ordered In0.5Ga0.5Se0.25S0.75, 2D sheet by PBE+D4 (remark: doubtful: it includes the strain energy of another functional's geometry) → mixing energy relative to isostructural InGaS2 and InGaSe2 sheets 9.754 meV/atom